Computed values

[r2SCAN ΔSCF] β-Si₃N₄, (V_N–C_N) defect complex, charge +2, on the N site with 3 Si at 1.73 Å and the N site with 3 Si at 1.73 to 1.74 Å, atom: N with 3 Si at 1.66 to 1.77 Å, 2.8 Å from the defect (remark: such values missed their lab check): N 1s binding energy shift with respect to the corresponding site in the pristine bulk = 1.75 eV, N 1s core-level shift with respect to the site-averaged pristine bulk value = 1.85 eV, N 1s BE shift due to initial-state effects, relative to the same lattice site in the pristine bulk = 1.87 eV, final-state contribution to the N 1s core-level shift relative to the same site in the perfect crystal = -0.12 eV
[HSE06 ΔSCF on r2SCAN+rVV10 geometries] amorphous SiO₂ bearing 4.1 silicon-bound CH₃ groups per square nanometer, N atom (in a molecule with no bond to the surface; bonded to C and N) of intact adsorbed 1,2,4-triazole, surface coverage 0.69 nm⁻² (remark: not checked against measurements; one small patch, and a learned potential made the glass): core-level N 1s binding-energy shift (relative to N bonded to C and N in gaseous triazole) = -1.77 eV